Q: What does B2GP-PLYP-D3(BJ)//ωB97X-D3(BJ) give for gaseous ZnEt(NEtMe) (name: ethyl(ethylmethylamido)zinc) (remark: not checked against measurements; the ion is at best metastable)?
A: The AEA is -0.37 eV and the E(neutral) − E(anion) at the anion's equilibrium geometry is 0.35 eV.

Q: What does PBE0-D3(BJ)//ωB97X-D3(BJ) give for gaseous AlH2(iPr) (name: dihydrido(isopropyl)aluminium) (remark: not checked against measurements)?
A: The AEA is 0.41 eV and the E(neutral) − E(anion) at the anion's equilibrium geometry is 1.03 eV.

Task: estimate the PBE0-D3(BJ)//ωB97X-D3(BJ) result for gaseous WBr2 (name: tungsten dibromide) (remark: not checked against measurements; a ground state's spin is unsure).
Answer: AEA 2.05 eV and E(neutral) − E(anion) at the anion's equilibrium geometry 2.27 eV

Q: What does ωB97M-V//ωB97X-D3(BJ) give for gaseous BCl(OSiMe3) (name: chloro(trimethylsiloxo)boron) (remark: not checked against measurements)?
A: The electron affinity (adiabatic, anion in loosely held pieces) is 1.37 eV.